When rocksalt ZnO with 4 Zn replaced by Be in a supercell of 16 formula units (one quasi-random cell, stress-free, space group P1) is calculated with r²SCAN+rVV10 (remark: not checked against measurements; the rock-salt cell is probably only metastable; the rock-salt cell is far from its ideal form; functionals give different forms of the rock-salt cell), the mean bond length of Be is 1.639 Å, the shortest bond of Be is 1.536 Å, the effective coordination number of Be is 3.7, the largest displacement of Be from its ideal site is 1.20 Å, the mean bond length of Zn is 2.065 Å and the shortest bond of Zn is 1.930 Å.